Calculated properties

Crystal, Symmetry, Theory, Enthalpy of formation [eV/atom]
ScIrZn, Cmcm, r2SCAN, -0.76
MnGeSe3, R-3, r2SCAN+rVV10, -0.50
Cs4SrPu3O12, Im-3m, r2SCAN, -2.59
Ag6SnTe4, Fmm2, r2SCAN+rVV10, -0.05
Ba2Ag3Sn5, P-4m2, r2SCAN, -0.35
Cs3PdO2, Pnnm, r2SCAN+rVV10, -1.04
Sr13Si14O, C2/m, r2SCAN, -0.70
NiRuRhPt, I-4m2, r2SCAN, 0.00
MgTiRh2, Fm-3m, r2SCAN, -0.83
Sc2RuC2, P4/mbm, r2SCAN, -0.51
CaYInBr6, P-31c, r2SCAN+rVV10, -1.86
Cu3Ga, Imm2, r2SCAN, -0.07